Computed values

formula & symmetry & case & functional & remark & result \\
\hline
PdGeS2Se & C2/m, no. 12 & ε_biax = -0.75% in the (010) plane & PBEsol+DMFT & - & highest long-lived on-site d-electron moment in the paramagnetic (PM) phase 0.000 μB; largest instantaneous d-shell magnetic moment 0.813 μB \\
HgZn2Se3 & P1, no. 1 & - & DFT (PBEsol) & - & calculated direct band gap 0.549 eV \\
La2RbCsO4 & P-6m2, no. 187 & ε_[1-100] = -3%, uniaxial & DFT (PBEsol) & doubtful & hole conductivity effective mass (directional harmonic mean) 1.527 m_0 \\
WZr8 & I4/mmm, no. 139 & - & PET-OMAD-S (machine-learned potential) & - & elastic constant C11 43.46 GPa; elastic constant C12 128.5 GPa; elastic constant C13 78.69 GPa; elastic constant C33 114.0 GPa; elastic constant C44 22.26 GPa \\
Sr2CrNbO6 & C2/m & spins alternating (001) planes & HSE06 hybrid DFT & - & maximum local spin moment 2.773 μB \\
PS & C2/m & - & DFT-LDA & - & calculated band-gap energy 0.53 eV \\
1T-Nb2CS2 & P-3m1 & at 1 GPa & HSE06+D3(BJ) & - & density of states N(E) averaged over approximately E_F ± 0.2 eV 0.231 states/eV per atom \\
Pb2RuCaO6 & R-3, no. 148 & ε_[1-100] = +4.5%, uniaxial & PBEsol+DMFT & - & highest long-lived on-site d-electron moment in the paramagnetic (PM) phase 1.285 μB; largest instantaneous d-shell magnetic moment 2.046 μB \\